With r2SCAN, we obtain for V2MnRh3 (Cmmm) a reflectance dip wavelength of 490 nm and a R at the reflectance dip of 61 %.

With r2SCAN, we obtain for SmPdTl (No. 189) a reflectance dip wavelength of 460 nm and a R at the reflectance dip of 46 %.

With r2SCAN, we obtain for Zr3NiIr2Zn2Al (No. 38) a reflectance dip wavelength of 660 nm and a R at the reflectance dip of 53 %.

With r2SCAN, we obtain for SrLaGa2 (No. 11) a reflectance dip wavelength of 650 nm and a R at the reflectance dip of 45 %.

Calculations on Ag7Al2 (No. 164) with r2SCAN yield a reflectance dip wavelength of 500 nm and a R at the reflectance dip of 36 %.

With r2SCAN, we obtain for Sc2HfIr3Ge3 (No. 38) a reflectance dip wavelength of 490 nm and a R at the reflectance dip of 41 %.

With r2SCAN, we obtain for LaNi3Al2 (No. 191) a reflectance dip wavelength of 540 nm and a R at the reflectance dip of 41 %.

With r2SCAN, we obtain for Pt9AgGa2 (No. 123) a reflectance dip wavelength of 700 nm and a R at the reflectance dip of 62 %.

With r2SCAN, we obtain for Sc2Rh2Ga (No. 71) a reflectance dip wavelength of 530 nm and a R at the reflectance dip of 43 %.

Calculations on ScRhAu2 (I4/mmm) with r2SCAN yield a reflectance dip wavelength of 690 nm and a R at the reflectance dip of 49 %.

With r2SCAN, we obtain for SrCu2SbAs (No. 129) a reflectance dip wavelength of 590 nm and a R at the reflectance dip of 27 %.

Calculations on Ru5PdGa6 (No. 71) with r2SCAN yield a reflectance dip wavelength of 670 nm and a R at the reflectance dip of 37 %.